First-principles data

AlSc3O in Pm-3m, no. 221 was studied in DFT-r2SCAN, where its electrons per atom (filled shells, Sc 3d) equals 1.9, its band centre from the Fermi level (filled shells, Sc 3d) equals -2.11 eV, its electrons per atom (filled shells, Al 3p) equals 2.7, its band centre from the Fermi level (filled shells, Al 3p) equals -2.29 eV, its electrons per atom (filled shells, O 2p) equals 4.9 and its band centre from the Fermi level (filled shells, O 2p) equals -7.18 eV.
C4H7Cl3O in P21/c was studied in r2SCAN+rVV10, where its electrons per atom (filled shells, Cl 3p) equals 5.1 and its band centre from the valence band top (filled shells, Cl 3p) equals -3.12 eV.
Within DFT-r2SCAN, HfTi6Sn in Amm2 is found to have an electrons per atom (filled shells, Hf 5d) of 3.2, a band centre from the Fermi level (filled shells, Hf 5d) of -1.48 eV, an electrons per atom (filled shells, Ti 3d) of 2.9, a band centre from the Fermi level (filled shells, Ti 3d) of -1.24 eV, an electrons per atom (filled shells, Sn 5s) of 1.4 and a band centre from the Fermi level (filled shells, Sn 5s) of -8.21 eV.
CaMnTiP3O12 in Cc, no. 9 was studied in r2SCAN+U, where its electrons per atom (filled shells, O 2p) equals 5.1 and its band centre from the valence band top (filled shells, O 2p) equals -3.98 eV.